First-principles data

compound & space group & theory & hole conductivity effective mass (directional harmonic mean) [mₑ] \\
\hline
Ag1 Cd2 Ga1 Te4 & I-42m, no. 121 & DFT-LDA & 0.118 \\